Simulation summary

formula  space group  system  theory  remark  result
water molecule taken up intact or as two OH groups by an amorphous oxide of indium, gallium and zinc in the atomic ratio 4:2:3  -  at a site beside a void where it rests at charge 0 as two hydroxyls, with O bonded to Zn at 2.02 Å, In at 2.18 Å, In at 2.43 Å, and O bonded to Zn at 2.01 Å, Zn at 2.07 Å, In at 2.42 Å  HSE06  a learned potential made the glass; not checked against measurements, and a related check on crystals missed; one site in one model  reaction energy for dissociation of the molecule into two hydroxyls -0.38 eV
one Cl atom replacing one O atom in amorphous In-Ga-Zn oxide (In:Ga:Zn atomic ratio 4:1:1)  -  O site originally coordinated by Zn (1.96 Å) and three In (2.09, 2.14 and 2.20 Å)  r²SCAN  a learned potential made the glass; not checked against measurements; one site in one model; the ion has left its site, so it's more like an interstitial near a neutral vacancy; includes a lasting rearrangement of the glass  (-/+) defect level below the bottom of the conduction band -1.22 eV
metathesis reaction AlF3 + SiH2Cl2 → AlHF2 + SiHCl2F in the gas phase  -  -  PW6B95-D3(BJ)//ωB97X-D3(BJ)  not checked against measurements  activation enthalpy at 298 K relative to the separated reactants on the singlet surface 23.4 kJ/mol
4H-CSi  -  Co(i) diffusion, path: the lowest for long-range travel within one plane, charge 0  HSE06  the supercell may bias an open shell's anisotropy; not checked against measurements  minimum eigenvalue of ΔP_ij = P_ij(saddle) − ⟨P_ij(ground state)⟩, averaged over orientations, P being the elastic dipole tensor (positive for expansion) -1.6 eV; middle eigenvalue of ΔP = P_saddle − ⟨P_ground state⟩, with ⟨ ⟩ the average over orientations (positive for lattice expansion) 10.0 eV; largest eigenvalue of ΔP_ij = P_ij(saddle) − ⟨P_ij(ground state)⟩ averaged over orientations (positive for lattice expansion) 13.6 eV
Ru(0001) (clean surface)  -  reaction Hf(OtBu)4 → Hf(OtBu)3* + OtBu* (Hf(OtBu)4 = tetrakis(tert-butoxo)hafnium) at a full inhibitor layer of 3-hexyne (bound by hexyne → C6H9* + ½ H2; 3.2 per nm²), less one molecule per cell,, simulation cell cross-section 1.57 nm²  rev-vdW-DF2//r²SCAN+rVV10  not checked against measurements; from a constrained structure, not a true saddle; the inhibitors move aside, over an unknown barrier  apparent barrier (transition state vs. separated reactants) 2.74 eV; activation energy from the adsorbed state 3.47 eV; E_TS(inhibited) − E_TS(uninhibited), each at its best site 4.40 eV
PhSH adsorbed on Si(100)-(2×1), with one H on each dimer atom  -  non-dissociative adsorption, θ = 0.85 nm⁻²  HSE06-D3//r²SCAN+rVV10  not checked against measurements  energy of adsorption, negative when adsorption is favorable -0.54 eV
wurtzite OZn  P6_3mc, hexagonal  S–N complex (S(O)–N(O)), charge -1, atom: N with 4 Zn at 1.90 to 1.91 Å, part of the defect  r²SCAN  -  ground-state Bader charge of N -1.48 e
LaSi2  I4_1/amd, tetragonal  off-center substitutional Si at the La site  LAK + defect scattering theory  not checked against measurements  direction-averaged residual resistivity per atomic percent in the dilute limit 16.0 μΩ cm per at.%
Cu  Fm-3m, cubic  isolated [110] nanowire with a diameter of 1.02 nm, made, 18 atoms per unit cell  RPBE on rescaled r²SCAN geometries  not checked against measurements  energy per atom relative to the bulk crystal at 0 K 0.372 eV/atom; excess energy normalized by the nominal surface area at 0 K 1.26 J/m²
non-crystalline In–Ga–Zn oxide with [In]:[Ga]:[Zn] = 1:2:1  -  Ga atom (bonded to 5 O at 1.84 to 2.14 Å), defect-free quenched configuration #1  HSE06 on r²SCAN geometries  such values missed their lab check; a learned potential made the glass  ⁷¹Ga NMR quadrupolar coupling parameter C_Q 15.6 MHz
gaseous SiMe4  -  name: tetramethylsilane  binary-encounter-Bethe (BEB) theory on Hartree-Fock orbitals with an ωB97M-V threshold  not checked against measurements  maximum total electron-impact ionization cross section 15.5 Å²; electron impact energy at maximum σ_ion 70 eV
ZnInGaO4  R3m  Na on Ga's site, ordered model, charge -2, no free-carrier scattering, 1e20 defects/cm³  HSE06 (partly with r²SCAN force constants) + T-matrix and Boltzmann transport  the same calculation in r2SCAN missed its lab check on dopants that give free carriers; the defect's scattering is probably a little low; the real, disordered material conducts heat much less well  κ_lat perpendicular to c at room temperature 24.2 W/mK; phonon thermal conductivity parallel to the c-axis at room temperature 17.4 W/mK
NH2* on bixbyite Y2O3(111) fluorinated with 3.1 bridging F per nm²  -  non-dissociative adsorption, θ = 0.52 nm⁻²  r²SCAN+rVV10  -  q_ads (Bader, net) -0.11 e; VL shift upon adsorption -0.19 eV; magnitude of the net Hirshfeld spin moment on the adsorbate 0.77 μ_B
the reaction SiClOC(CH3)(CHC(CH3)(O))* → acac* + SiCl* on Ni/Si-terminated NiSi(010) (axes b < a < c)  -  acac: acetylacetonate  rev-vdW-DF2  -  transition-state O–Si bond length for the bond being broken 2.27 Å; rigid-slab imaginary frequency at the first-order saddle point, given as a positive number 47 cm⁻¹; transition-state net Bader charge of the adsorbate -1.86 e; ZPE correction to the forward barrier -0.01 eV
non-crystalline In–Ga–Zn oxide with [In]:[Ga]:[Zn] = 3:1:1  -  Ga atom (bonded to 5 O; to 4 O without the defect; 3.80 Å from the defect) at an O vacancy (charge +2; the missing O was bonded to 2 In and 1 Zn; nearest metals In at 2.6 Å, In at 2.6 Å, Zn at 2.9 Å, Ga at 3.1 Å and In at 3.5 Å)  HSE06 on r²SCAN geometries  such values missed their lab check; a learned potential made the glass; includes a lasting rearrangement of the glass  ⁷¹Ga NMR quadrupolar coupling parameter C_Q 16.7 MHz
the gas-phase reaction AgCl(NCMe) → AgCl + MeCN  -  NCMe: acetonitrile  ωB97M(2)//PBE0-D3(BJ)  not checked against measurements  bond dissociation energy at 298 K (as an enthalpy) 119.0 kJ/mol
amorphous-phase Ga2O3  -  O atom (bonded to 3 Ga; 2.95 Å from the defect) at an O vacancy (charge 0; the missing O was bonded to 3 Ga; nearest metals Ga at 1.4 Å, Ga at 1.5 Å, Ga at 2.3 Å, Ga at 3.2 Å and Ga at 3.6 Å)  HSE06 on r²SCAN geometries  such values missed their lab check; a learned potential made the glass; the sign means little, as η is near 1  ¹⁷O quadrupole coupling C_Q (eQV_zz/h) 6.06 MHz
monoclinic HfO2  P21/c  F on O's site next to a vacancy of O, charge -1, on the O site with 4 Hf at 2.14 to 2.25 Å and the O site with 3 Hf at 2.04 to 2.14 Å  r²SCAN  -  Bader effective charge of an individual Hf atom at a distance of 1.2 Å from the defect center 1.72 e; Bader effective charge of an individual O atom at a distance of 2.0 Å from the defect center -1.36 e; Bader effective charge of an individual O atom at a distance of 2.1 Å from the defect center -1.30 e; Bader effective charge of an individual Hf atom at a distance of 2.4 Å from the defect center 2.14 e; Bader effective charge of an individual Hf atom at a distance of 2.6 Å from the defect center 2.25 e; Bader effective charge of an individual O atom at a distance of 2.9 Å from the defect center -1.36 e
Ga2La3Ni4  C2/m, monoclinic  crystal structure from r²SCAN, cell edges b, c, a in order of increasing length  r²SCAN + spin-orbit coupling + Boltzmann transport with a constant mean free path  the same calculation in r2SCAN missed its lab check  1/(e·abs(mean R_H)) at 295 K 4.09 ×10²² cm⁻³; μ_H(295 K) per nm of mean free path 0.821 cm²/Vs
hydroxylated monoclinic ZrO2(-111), with 2.3 terminal OH, 2.3 bridging OH and 2.3 H2O per nm²  -  etch step *Zr + *OH + HF(g) → *Zr-F + H2O(g) (HF turning OH into H2O), supercell cross-section 1.33 nm²  RPBE//r²SCAN+rVV10  not checked against measurements; a better way to the gas may need less  desorption energy of the gas-phase product 0.42 eV
non-crystalline In–Ga–Zn oxide with [In]:[Ga]:[Zn] = 5:1:3  -  O atom (bonded to 2 In and 1 Ga; 3.22 Å from the defect) at an O vacancy (charge +2; the missing O was bonded to 3 In and 1 Zn; nearest metals In at 2.3 Å, In at 2.7 Å, Zn at 2.7 Å, In at 2.8 Å and In at 3.4 Å)  r²SCAN  such values missed their lab check; a learned potential made the glass; includes a lasting rearrangement of the glass  ¹⁷O quadrupole coupling C_Q (eQV_zz/h) 5.12 MHz; EFG tensor asymmetry 0.25
rutile TiO2  -  (110) film clamped to the lattice of IrO2, space group Cmm2, the ideal rutile cell's axes a ≤ b  PBEsol  not checked against measurements; undoped rutile TiO2 comes out much too soft  average Ti polar off-centering along a 0.000 Å; site-averaged Ti polar displacement δ_b 0.000 Å; mean polar off-centring of titanium along the c axis 0.230 Å
bare Mo(110) slab  -  O atom (bonded to C and Si, and to Mo of the surface; one of 2 alike) of intact adsorbed Si(OEt)4, adsorbed at an areal density of 0.89/nm²  RPBE ΔSCF on r²SCAN+rVV10 geometries  not checked against measurements; partly dissociated, with a bond stretched by over 18%  core-level O 1s binding-energy shift (relative to O bonded to C and Si in gaseous Si(OEt)4, after adding the adsorbate-free surface's work function) -1.05 eV
non-crystalline In–Ga–Zn oxide with [In]:[Ga]:[Zn] = 2:2:1  -  O atom (bonded to 2 In and 1 Ga; 1.82 Å from the defect) at interstitial H (charge +1; as a hydroxyl; nearest metals In at 2.4 Å, In at 2.6 Å, Ga at 2.7 Å, In at 3.1 Å and In at 3.3 Å)  HSE06 on r²SCAN geometries  such values missed their lab check; a learned potential made the glass; includes a lasting rearrangement of the glass  ¹⁷O quadrupole coupling C_Q (eQV_zz/h) 5.12 MHz